Simulation summary

crystal, symmetry, system, method, calculated Eg (direct) [eV], experiment
chalcopyrite silver gallium selenide, -, "(110) slab, 6.4 Å film", DFT (PBE), 1.626, "bulk AgGaSe2 (chalcopyrite, I-42d): band gap = 1.85 eV"
InAlSeTe, P3m1, "2D sheet, 3 layers", optB88-vdW, 0.536, -